First-principles data

MgZnCdGe3As6 [P1]
functional: PET-OMat-S (machine-learned potential)
formation energy from the elements: -0.12 eV/atom

In$_2$AlGaSe$_4$ [C2, #5]
functional: r2SCAN meta-GGA
formation energy from the elements: -0.66 eV/atom

LaAu$_2$Ge$_2$ [I4/mmm, #139]
functional: mBEEF
remark: doubtful: it includes the strain energy of another functional's geometry
formation energy from the elements: -0.75 eV/atom

Rh5Pd [P4/mmm]
functional: rSCAN
formation energy from the elements: 0.03 eV/atom

MgHg$_3$SeTe$_3$ [R3m, #160]
functional: DFT (PBEsol)
formation energy from the elements: -0.32 eV/atom

Nb2W2CN3 [Pmm2]
functional: DFT (PBEsol)
formation energy from the elements: -0.65 eV/atom

LaYO2 [R-3m]
functional: RPA@r²SCAN
remark: doubtful: it includes the strain energy of another functional's geometry
formation energy from the elements: -3.00 eV/atom

ScAgSe$_2$ [P3m1, #156]
functional: SevenNet-0 (machine-learned potential)
formation energy from the elements: -1.09 eV/atom

MgAg$_2$SiSSe$_3$ [Cm, #8]
functional: r2SCAN meta-GGA
formation energy from the elements: -0.64 eV/atom

BaSrZn$_2$O$_4$ [Pmn2$_1$, #31]
functional: r²SCAN+D4
remark: doubtful: it includes the strain energy of another functional's geometry
formation energy from the elements: -2.32 eV/atom

ordered GaP$_{0.25}$As$_{0.75}$ [Pm, #6]
functional: r2SCAN meta-GGA
formation energy from the elements: -0.46 eV/atom

PtAg2Cu4 [I4/mmm]
functional: DFT (PBEsol)
formation energy from the elements: 0.14 eV/atom

K$_2$GeCl$_6$ [I4/m, #87]
functional: SCAN
remark: doubtful: it includes the strain energy of another functional's geometry
formation energy from the elements: -1.59 eV/atom

CaAs2N4 [Cc]
functional: r2SCAN meta-GGA
formation energy from the elements: -0.13 eV/atom

V3Ru [Pm-3n]
functional: HSE06 hybrid DFT
remark: doubtful: it includes the strain energy of another functional's geometry
formation energy from the elements: -0.38 eV/atom

Ca2CdSeO6 [R-3]
functional: r²SCAN+D3(BJ)
remark: doubtful: it includes the strain energy of another functional's geometry
formation energy from the elements: -1.97 eV/atom

KLi2Sb [R3m]
functional: DFT (PBEsol)
formation energy from the elements: -0.54 eV/atom

V2SSe2Te [P3m1]
functional: HSE06 hybrid DFT
remark: doubtful: it includes the strain energy of another functional's geometry
formation energy from the elements: -0.83 eV/atom

Rb$_2$TlInBr$_4$ [P2/m, #10]
functional: rMS-RPBEl
formation energy from the elements: -1.24 eV/atom

Ca$_4$Co [Pm$\bar{3}$m, #221]
functional: DFT-LDA
formation energy from the elements: 0.12 eV/atom

LaSc$_3$GaN$_5$ [R3m, #160]
functional: r2SCAN meta-GGA
formation energy from the elements: -1.51 eV/atom

NaSbTi$_2$O$_6$ [C2/m, #12]
functional: HSE06 hybrid DFT
formation energy from the elements: -2.42 eV/atom

SrCaAlGa [F$\bar{4}$3m, #216]
functional: HSE06 hybrid DFT
formation energy from the elements: -0.23 eV/atom

Y$_2$Cu$_3$Ga [Cm, #8]
functional: DFT (PBEsol)
formation energy from the elements: -0.39 eV/atom